We ran transition-state theory on rev-vdW-DF2//r²SCAN+rVV10 on MoOCl4 adsorbed on a full inhibitor layer of bis(dimethylamino)dimethylsilane (bound by SiMe2(NMe2)2 + H* → SiC4H12N* + C2H7N; 2.1 per nm²), less one molecule per cell, on amorphous SiO2 with 4.1 OH/nm² (surface cell area 1.45 nm²) (remark: not checked against measurements; one patch of a glass that a learned potential made; the adsorbed precursor is ionized, so this holds only at about one per cell; the reference layer relaxed to a lower form; the slab has a lower form; with estimated vibrations) and found that its k_B T² d ln k_des/dT for molecular desorption at 400 °C is 0.49 eV, its log10(k_des/s⁻¹) for molecular desorption at 250 °C is 11.8 and its log10(k_des/s⁻¹) for molecular desorption at 400 °C is 12.9.

When RuO4 adsorbed on a full inhibitor layer of acetic acid (bound by AcOH + NH2* → C2H3O2* + NH3; 4.3 per nm²), less one molecule per cell, on amorphous Si3N4 film surface with NH2 and NH site densities of 4.3 and 4.3 nm⁻², respectively (surface cell area 1.16 nm²) is calculated with transition-state theory on rev-vdW-DF2//r²SCAN+rVV10 (remark: not checked against measurements; one patch of a glass that a learned potential made; the slab has a lower form; with estimated vibrations), the k_B T² d ln k_des/dT for molecular desorption at 250 °C is 0.45 eV, the log10(k_des/s⁻¹) for molecular desorption at 150 °C is 10.0, the log10(k_des/s⁻¹) for molecular desorption at 250 °C is 11.1 and the log10(k_des/s⁻¹) for molecular desorption at 350 °C is 11.7.

When triethylaluminium adsorbed on a full inhibitor layer of aniline (bound by aniline → C6H6N* + ½ H2; 1.9 per nm²) on bare Ru(0001) (1.57 nm² cell) is calculated with transition-state theory on optB88-vdW//r²SCAN+rVV10 (remark: not checked against measurements; with estimated vibrations), the k_B T² d ln k_des/dT for molecular desorption at 250 °C is 1.85 eV, the log10(k_des/s⁻¹) for molecular desorption at 150 °C is -2.1, the log10(k_des/s⁻¹) for molecular desorption at 250 °C is 2.1 and the log10(k_des/s⁻¹) for molecular desorption at 350 °C is 4.9.